DFT results

[r²SCAN on HSE06 geometries] diamond cubic Si (Fd-3m), Al on Si's site next to N on Si's site, charge -1, spin 1/2, about Cs symmetry, nucleus: Si with 4 Si at 2.33 to 2.35 Å, 2.33 Å from the atom with the most spin (remark: the isotropic part lacks core polarization): isotropic hyperfine constant a(²⁹Si) = 8.85 MHz, ²⁹Si anisotropic hyperfine parameter b (with A∥ = a + 2b) = -0.94 MHz